Calculated properties

oxidation of GeH(SiH3)F-H (a cluster analogue of SiGe) at its Ge-H bond by ethaneperoxoic acid in aqueous media, stepwise oxidation mechanism, 3 additional explicit waters, etchant concentration 1 mol/L
functional: ωB97M-V/C-PCM//B3LYP-D4
remark: this method missed its lab check; probably too high, as this functional overestimates saddles with a long O-O bond
Gibbs energy of the second transition state relative to the separated reactants (Ge-O forms, H-O forms, Ge-H breaks and O-O breaks, 25 °C): 133.0 kJ/mol